trigonal RhC₆N₆H₃ (#162), under biaxial strain of +2.4% in the (0001) plane by DFT-PBEsol => effective mass of electrons 2.14 m₀
tetragonal TaZnAgO₄ (#82) by MS-B86bl => effective mass of electrons 0.53 m₀
orthorhombic scandium(III) selenide (#70), +1.5% uniaxial deformation along [001] by BEEF-vdW (remark: doubtful) => effective mass of electrons 0.48 m₀
tetragonal carbon ditelluride (#136), at 0.5 GPa by r²SCAN+D3(BJ) => effective mass of electrons 0.57 m₀
BaCdTiSe4 (P21/m) by DFT-PBEsol (remark: doubtful) => effective mass of electrons 1.55 m₀
monoclinic MnCdS₂ (#8), under biaxial strain of -0.5% in the (100) plane by DFT (LDA) => effective mass of electrons 1.22 m₀
CuNCO (Cmcm) by r²SCAN+rVV10 => effective mass of electrons 0.56 m₀
Cd3HgSeTe3 (P3m1) by DFT-HSE06 => effective mass of electrons 0.07 m₀
tetragonal MgRbP (#129) by DFT-PBEsol => effective mass of electrons 0.18 m₀
CsHgTlCl6 (P312), +2% uniaxial strain along [11-20] by DFT-r2SCAN => effective mass of electrons 1.02 m₀
tetragonal Be₄CsAs₃ (#123), -3% uniaxial deformation along [001] by mBEEF => effective mass of electrons 0.25 m₀
monoclinic C₂H₁₀BN (#14), at 1.5 GPa by PBEsol+D3(BJ) => effective mass of electrons 1.96 m₀
CS2 (P42/mnm) by r²SCAN+rVV10 (remark: doubtful) => effective mass of electrons 1.14 m₀
triclinic C₈H₇IO₂Ru (#2) by optB88-vdW => effective mass of electrons 1.91 m₀
tetragonal AgGdOS (#129) by DFT-PBEsol => effective mass of electrons 0.25 m₀
monoclinic C₆H₁₈Si₂Te (#15) by SG4 => effective mass of electrons 0.79 m₀